Calculated properties

Within r²SCAN+rVV10, Ge4 S1 Se2 Te1 (Pm, monoclinic) (remark: doubtful: the cell and its end members may not have kept one structure) is found to have an energy of mixing from Ge4SSe3 and Ge4STe3 in the Pm structure of 10.29 meV/atom.